First-principles data

[HSE06] Pb3SnS4 (P21/m), neutral S vacancy (next to 5 Pb and 1 Sn), 32-atom cell: calculated largest energy gap near the Fermi level = 0.754 eV, calculated energy gap between occupied and unoccupied states = 0.754 eV
[PBEsol] tetragonal FePt4Pd4 (I4/mmm, no. 139): cell volume per atom = 14.5 Å³/atom